Computed values

Formula; Case; Method; Remark; s contribution to the local spin moment in the PAW sphere [electrons]; p-orbital spin population in the atom's PAW sphere [electrons]; Spin-up minus spin-down d occupation in the atom's PAW sphere [electrons]
a-InGaZnO4 model prepared by cooling at 3 K/ps; "Ga atom (neighbours O at 1.84, 1.89 and 1.89 Å; nearest metal Zn at 2.95 Å; 1.84 Å from the defect) with the most spin in its sphere at an O vacancy (charge +1; the missing O was bonded to 1 Ga and 2 Zn; nearest metals Ga at 1.8 Å, Zn at 2.1 Å, Zn at 2.1 Å, Zn at 3.2 Å and Zn at 3.5 Å)"; DFT-r2SCAN; "a learned potential made the glass; this form is never the stable one in HSE06"; 0.115; 0.120; 0.001